Computed values

At the PET-MAD-S 1.6 (machine-learned potential) level, monoclinic AgCuIn2TeS3 in Cm shows a K_0 of 56 GPa.

At the PET-OMat-S+D3(BJ) (machine-learned potential) level, rhombohedral Ga7As5Sb2 in R3m shows a K_0 of 60 GPa.

At the MACE-MPA-0 (machine-learned potential) level, LaIrAuGa2 in P4/nmm shows a K_0 of 92 GPa.

According to PBEsol, Zn10STe9 in Cm has a K_0 of 52 GPa.

At the PBEsol level, tetragonal YSc4Ir5 in P4/mmm shows a K_0 of 174 GPa.

According to PET-OMat-S (machine-learned potential), Ba2LiAg3In2Ge2 in Pmm2 has a K_0 of 43 GPa.

According to r²SCAN, tetragonal YZrCu4Si4 in P4/mmm has a K_0 of 139 GPa.

At the PBEsol level, InAl3P4 in Pmm2 shows a K_0 of 81 GPa.